Formula & Symmetry & System & Method & Remark & Result \\
\hline
MoGeO4 & Cmmm & - & PBE & not the ground state & lattice constant a 6.557 Å; lattice constant b 6.710 Å; lattice constant c 2.890 Å; density 6.075 g/cm³; mean distance to the nearest neighbour 1.937 Å; shortest distance between two atoms 1.920 Å \\
Ta3SbO10 & Pm & - & PBEsol & - & lattice constant a 5.291 Å; lattice constant b 3.535 Å; lattice constant c 12.41 Å \\
beta-Ge3N4 & - & O_{N} center (site 2 of 2), sublattice concentration 1/16 & PBEsol & - & lattice constant a 8.120 Å; lattice constant c 3.100 Å; mean distance from the doped site to its 3 nearest neighbours 1.929 Å; change in volume per atom 2.092 % \\
InGaAlSb3 & P1 & Si_{In} center (site 1 of 2), sublattice concentration 1/4 & r2SCAN & - & lattice constant a 4.432 Å; lattice constant b 7.251 Å; lattice constant c 11.67 Å; mean distance from the doped site to its 4 nearest neighbours 2.677 Å; change in volume per atom -1.226 % \\